{"formula": "amorphous InGaZnO4", "case": "Zn atom (bonded to 5 O; to 4 O without the defect; 3.19 Å from the defect) at an O vacancy holding one H (charge +1; as H on metal; the missing O was bonded to 1 In, 2 Ga and 1 Zn; nearest metals Zn at 2.0 Å, Ga at 2.2 Å, In at 2.3 Å, Zn at 3.3 Å and Ga at 3.4 Å)", "xc": "r2SCAN", "remark": "not checked against measurements; a learned potential made the glass; includes a lasting rearrangement of the glass; without the cell's charged background, about 0.2 eV higher per unit of positive charge; with the core hole its sign may differ", "initial-state Zn 1s binding-energy shift (relative to its element's mean in the defect-free film) [eV]": -0.18, "initial-state Zn 1s binding-energy shift (relative to the same atom without the defect) [eV]": -0.21}
{"formula": "amorphous mixed oxide of indium, gallium and zinc in the atomic proportions 1:1:4", "case": "Zn atom (bonded to 5 O; to 4 O without the defect; 2.70 Å from the defect) at interstitial H (charge -1; as a hydroxyl; nearest metals In at 2.5 Å, Zn at 2.7 Å, Zn at 2.7 Å, Zn at 2.7 Å and Zn at 2.7 Å)", "xc": "r2SCAN", "remark": "not checked against measurements; a learned potential made the glass; metals trap two of the electrons, and in HSE06 such forms are almost never as stable as charge +1; includes a lasting rearrangement of the glass; without the cell's charged background, about 0.2 eV higher per unit of positive charge; with the core hole its sign may differ", "initial-state Zn 1s binding-energy shift (relative to its element's mean in the defect-free film) [eV]": -0.48, "initial-state Zn 1s binding-energy shift (relative to the same atom without the defect) [eV]": -0.40}
{"formula": "amorphous mixed oxide of indium, gallium and zinc in the atomic proportions 1:1:2", "case": "Zn atom (neighbours O at 1.93, 1.93, 1.98 and 2.11 Å; nearest metal Zn at 2.81 Å), defect-free, quenched sample 2", "xc": "r2SCAN", "remark": "not checked against measurements; a learned potential made the glass", "initial-state Zn 1s binding-energy shift (relative to its element's mean in the defect-free film) [eV]": 0.05}
{"formula": "amorphous InZnO_x (In/Zn = 1/1)", "case": "Zn atom (bonded to 4 O; 3.80 Å from the defect) at an O vacancy (charge +2; the missing O was bonded to 2 In and 2 Zn; nearest metals Zn at 2.1 Å, In at 2.3 Å, In at 2.5 Å, Zn at 3.0 Å and Zn at 3.1 Å)", "xc": "r2SCAN", "remark": "not checked against measurements; a learned potential made the glass; without the cell's charged background, about 0.2 eV higher per unit of positive charge; with the core hole its sign may differ", "initial-state Zn 1s binding-energy shift (relative to its element's mean in the defect-free film) [eV]": -0.35, "initial-state Zn 1s binding-energy shift (relative to the same atom without the defect) [eV]": -0.10}
{"formula": "amorphous mixed oxide of indium, gallium and zinc in the atomic proportions 3:1:1", "case": "Zn atom (neighbours O at 1.97, 2.03, 2.07 and 2.19 Å; H at 1.86 Å; nearest metal Zn at 2.96 Å; 1.79 Å from the defect) at an O vacancy holding one H (charge +1; as H on metal; the missing O was bonded to 2 In and 2 Zn; nearest metals Zn at 1.8 Å, In at 2.2 Å, Zn at 2.6 Å, In at 3.1 Å and Ga at 3.1 Å)", "xc": "r2SCAN", "remark": "not checked against measurements; a learned potential made the glass; without the cell's charged background, about 0.2 eV higher per unit of positive charge; with the core hole its sign may differ", "initial-state Zn 1s binding-energy shift (relative to its element's mean in the defect-free film) [eV]": 0.33, "initial-state Zn 1s binding-energy shift (relative to the same atom without the defect) [eV]": 0.73}
{"formula": "amorphous In-Ga-Zn oxide (In:Ga:Zn = 5:1:6)", "case": "Zn atom (bonded to 5 O; 3.76 Å from the defect) at interstitial H (charge -1; as a hydroxyl; nearest metals Zn at 2.1 Å, In at 2.4 Å, Zn at 2.5 Å, Zn at 2.6 Å and Zn at 2.9 Å)", "xc": "r2SCAN", "remark": "not checked against measurements; a learned potential made the glass; the structure isn't a minimum in HSE06; it may ionize in a larger cell; metals trap two of the electrons, and in HSE06 such forms are almost never as stable as charge +1; includes a lasting rearrangement of the glass; without the cell's charged background, about 0.2 eV higher per unit of positive charge; with the core hole its sign may differ", "initial-state Zn 1s binding-energy shift (relative to its element's mean in the defect-free film) [eV]": 0.11, "initial-state Zn 1s binding-energy shift (relative to the same atom without the defect) [eV]": 0.29}
{"formula": "amorphous Ga-Zn oxide (Ga:Zn = 2:1)", "case": "Zn atom (bonded to 4 O; 2.83 Å from the defect) at interstitial H (charge +1; as a hydroxyl; nearest metals Zn at 2.3 Å, Ga at 2.4 Å, Zn at 2.6 Å, Zn at 2.8 Å and Ga at 3.1 Å)", "xc": "r2SCAN", "remark": "not checked against measurements; a learned potential made the glass; without the cell's charged background, about 0.2 eV higher per unit of positive charge; with the core hole its sign may differ", "initial-state Zn 1s binding-energy shift (relative to its element's mean in the defect-free film) [eV]": -0.10, "initial-state Zn 1s binding-energy shift (relative to the same atom without the defect) [eV]": 0.30}
{"formula": "amorphous mixed oxide of indium, gallium and zinc in the atomic proportions 2:1:2", "case": "Zn atom (bonded to 4 O; 3.99 Å from the defect) at interstitial H (charge +1; as a hydroxyl; nearest metals Ga at 2.3 Å, Zn at 2.5 Å, In at 2.5 Å, Ga at 2.6 Å and Zn at 2.9 Å)", "xc": "r2SCAN", "remark": "not checked against measurements; a learned potential made the glass; without the cell's charged background, about 0.2 eV higher per unit of positive charge; with the core hole its sign may differ", "initial-state Zn 1s binding-energy shift (relative to its element's mean in the defect-free film) [eV]": 0.10, "initial-state Zn 1s binding-energy shift (relative to the same atom without the defect) [eV]": -0.04}
{"formula": "amorphous mixed oxide of indium, gallium and zinc in the atomic proportions 4:2:3", "case": "Zn atom (bonded to 3 O; to 4 O without the defect; 1.73 Å from the defect) at an O vacancy holding one H (charge -1; as H on metal; the missing O was bonded to 2 In and 2 Ga; nearest metals In at 1.5 Å, Zn at 1.7 Å, In at 2.3 Å, Ga at 2.8 Å and Ga at 3.7 Å)", "xc": "r2SCAN", "remark": "not checked against measurements; a learned potential made the glass; metals trap two of the electrons, and in HSE06 such forms are almost never as stable as charge +1; without the cell's charged background, about 0.2 eV higher per unit of positive charge; with the core hole its sign may differ", "initial-state Zn 1s binding-energy shift (relative to its element's mean in the defect-free film) [eV]": 0.86, "initial-state Zn 1s binding-energy shift (relative to the same atom without the defect) [eV]": 1.04}
{"formula": "amorphous GaZnO_x (Ga/Zn = 1/1)", "case": "Zn atom (bonded to 4 O; 2.84 Å from the defect) at an O vacancy (charge +2; the missing O was bonded to 2 Ga and 2 Zn; nearest metals Ga at 1.8 Å, Ga at 2.4 Å, Zn at 2.5 Å, Zn at 2.8 Å and Zn at 2.8 Å)", "xc": "r2SCAN", "remark": "not checked against measurements; a learned potential made the glass; includes a lasting rearrangement of the glass; without the cell's charged background, about 0.2 eV higher per unit of positive charge; with the core hole its sign may differ", "initial-state Zn 1s binding-energy shift (relative to its element's mean in the defect-free film) [eV]": 0.07, "initial-state Zn 1s binding-energy shift (relative to the same atom without the defect) [eV]": -0.15}
{"formula": "amorphous mixed oxide of indium, gallium and zinc in the atomic proportions 4:1:1", "case": "Zn atom (bonded to 4 O; to 5 O without the defect; 2.74 Å from the defect) at an O vacancy (charge +2; the missing O was bonded to 2 In, 1 Ga and 1 Zn; nearest metals Ga at 2.3 Å, In at 2.3 Å, In at 2.5 Å, Zn at 2.7 Å and In at 3.6 Å)", "xc": "r2SCAN", "remark": "not checked against measurements; a learned potential made the glass; includes a lasting rearrangement of the glass; without the cell's charged background, about 0.2 eV higher per unit of positive charge; with the core hole its sign may differ", "initial-state Zn 1s binding-energy shift (relative to its element's mean in the defect-free film) [eV]": 0.39, "initial-state Zn 1s binding-energy shift (relative to the same atom without the defect) [eV]": 0.32}
{"formula": "amorphous In-Zn oxide (In:Zn = 1:5)", "case": "Zn atom (bonded to 4 O; 3.60 Å from the defect) at an O vacancy holding one H (charge -1; as H on metal; the missing O was bonded to 4 Zn; nearest metals Zn at 1.8 Å, Zn at 1.9 Å, Zn at 2.2 Å, Zn at 2.8 Å and Zn at 3.4 Å)", "xc": "r2SCAN", "remark": "not checked against measurements; a learned potential made the glass; it may ionize in a larger cell; metals trap two of the electrons, and in HSE06 such forms are almost never as stable as charge +1; without the cell's charged background, about 0.2 eV higher per unit of positive charge; with the core hole its sign may differ", "initial-state Zn 1s binding-energy shift (relative to its element's mean in the defect-free film) [eV]": -0.14, "initial-state Zn 1s binding-energy shift (relative to the same atom without the defect) [eV]": -0.11}